Computed values

Task: estimate the PBEsol result for Be$_{2}$GePbP$_{4}$ (I$\bar{4}$).
Answer: bulk modulus B$_{0}$ 79 GPa